DFT results

At the r2SCAN+rVV10 level, melt-quenched amorphous Hf0.94Nb0.06O2.03 (remark: a learned potential made the glass) shows a Cahill-Pohl minimum thermal conductivity at 300 K of 0.95 W/(m K), a Cahill-Pohl minimum thermal conductivity at high temperature of 1.1 W/(m K), a longitudinal speed of sound of 4.96 km/s and a transverse speed of sound of 2.54 km/s.
At the r2SCAN+rVV10 level, melt-quenched amorphous As20Ge41Sb8Te31 (remark: a learned potential made the glass; its conductivities tend to be high) shows a Cahill-Pohl minimum thermal conductivity at 300 K of 0.35 W/(m K), a Cahill-Pohl minimum thermal conductivity at high temperature of 0.36 W/(m K), a longitudinal speed of sound of 2.84 km/s and a transverse speed of sound of 1.59 km/s.